Within r²SCAN, GaAl4 [I4/mmm] is found to have a maximum ρλ over the transport axes of 6.06 ×10⁻¹⁶ Ω m².

Ba₆GaBr₅ [C2/m, #12] was studied in r2SCAN+rVV10, where its maximum ρλ over the transport axes equals 37.1 ×10⁻¹⁶ Ω m².

Within r²SCAN, Au₈ZnAl₂ [C2/m, #12] is found to have a maximum ρλ over the transport axes of 18.0 ×10⁻¹⁶ Ω m².

Within r2SCAN+rVV10, AgPdBr₅ [C2/c, #15] is found to have a maximum ρλ over the transport axes of 419 ×10⁻¹⁶ Ω m².

Within r²SCAN, ScNi3Si2 [C2/m] is found to have a maximum ρλ over the transport axes of 25.9 ×10⁻¹⁶ Ω m² and a current spin polarisation P of 4 %.

Pd3Ge [Pnma] was studied in r²SCAN, where its maximum ρλ over the transport axes equals 40.5 ×10⁻¹⁶ Ω m².

Ca₂RuOsO₆ [P2₁/m, #11] was studied in r²SCAN, where its maximum ρλ over the transport axes equals 263 ×10⁻¹⁶ Ω m² and its current spin polarisation P equals -100 %.

PtPb₃Bi [P4₂/mnm, #136] was studied in r2SCAN+rVV10, where its maximum ρλ over the transport axes equals 28.6 ×10⁻¹⁶ Ω m².

Ta₄NbMn₅ [P4/mmm, #123] was studied in r²SCAN, where its maximum ρλ over the transport axes equals 19.5 ×10⁻¹⁶ Ω m².

K₂AgSnBr₆ [I4/m, #87] was studied in r2SCAN+rVV10, where its maximum ρλ over the transport axes equals 69.5 ×10⁻¹⁶ Ω m².

Within r²SCAN, Ni9InGa2 [P4/mmm] is found to have a maximum ρλ over the transport axes of 16.4 ×10⁻¹⁶ Ω m² and a current spin polarisation P of 14 %.

Within r²SCAN, Ta₂RhAu [Pmmm, #47] is found to have a maximum ρλ over the transport axes of 9.45 ×10⁻¹⁶ Ω m².

TaNb₅C₆ [C2/m, #12] was studied in r²SCAN, where its maximum ρλ over the transport axes equals 9.15 ×10⁻¹⁶ Ω m².

Within r²SCAN, TiPd₃Sn [Cmcm, #63] is found to have a maximum ρλ over the transport axes of 76.4 ×10⁻¹⁶ Ω m².

Mg3ZnGa2 [Ibam] was studied in r²SCAN, where its maximum ρλ over the transport axes equals 21.7 ×10⁻¹⁶ Ω m².

Within r2SCAN+rVV10, La₃ZrSb₅ [P6₃/mcm, #193] is found to have a maximum ρλ over the transport axes of 60.8 ×10⁻¹⁶ Ω m².

Within r²SCAN, Hf₆IrSn₂ [P6̄2m, #189] is found to have a maximum ρλ over the transport axes of 54.8 ×10⁻¹⁶ Ω m².

Within r²SCAN, Ti₄RhPt₃ [Pm, #6] is found to have a maximum ρλ over the transport axes of 19.6 ×10⁻¹⁶ Ω m².

Within r²SCAN, Ag₂Au₃Al₂ [C2/m, #12] is found to have a maximum ρλ over the transport axes of 14.2 ×10⁻¹⁶ Ω m².

HfZr₂IrCu₂Al₃ [Amm2, #38] was studied in r²SCAN, where its maximum ρλ over the transport axes equals 21.7 ×10⁻¹⁶ Ω m².

Ag₃Au₁₂Sb [P4/mmm, #123] was studied in r²SCAN, where its maximum ρλ over the transport axes equals 15.9 ×10⁻¹⁶ Ω m².

Within r²SCAN, Sc₄CoNi₂Cu [R3̄m, #166] is found to have a maximum ρλ over the transport axes of 47.3 ×10⁻¹⁶ Ω m².

Within r²SCAN, Hf₂Pd₂Ga₃ [C2/m, #12] is found to have a maximum ρλ over the transport axes of 34.3 ×10⁻¹⁶ Ω m².

Within r²SCAN, Sr₂AlSn₃ [Cm, #8] is found to have a maximum ρλ over the transport axes of 35.9 ×10⁻¹⁶ Ω m².

Within r²SCAN, CaSn5 [Cmmm] is found to have a maximum ρλ over the transport axes of 17.5 ×10⁻¹⁶ Ω m².

Ti₄Nb₃In [P4/mmm, #123] was studied in r²SCAN, where its maximum ρλ over the transport axes equals 15.6 ×10⁻¹⁶ Ω m².

Within r²SCAN, Y₂Rh₃PtIn₂ [P3m1, #156] is found to have a maximum ρλ over the transport axes of 21.0 ×10⁻¹⁶ Ω m².

LaZrCu2 [P4/mmm] was studied in r²SCAN, where its maximum ρλ over the transport axes equals 14.0 ×10⁻¹⁶ Ω m² and its current spin polarisation P equals -6 %.

Within r²SCAN, Ti₂VZn [P4/mmm, #123] is found to have a maximum ρλ over the transport axes of 41.3 ×10⁻¹⁶ Ω m².

Ca₂Zn₃Ga₄Al [P4̄m2, #115] was studied in r²SCAN, where its maximum ρλ over the transport axes equals 31.9 ×10⁻¹⁶ Ω m².

Within r²SCAN, TaNb₆Zn [Amm2, #38] is found to have a maximum ρλ over the transport axes of 10.5 ×10⁻¹⁶ Ω m².

PtSiBi [C2/m, #12] was studied in r²SCAN, where its maximum ρλ over the transport axes equals 24.9 ×10⁻¹⁶ Ω m².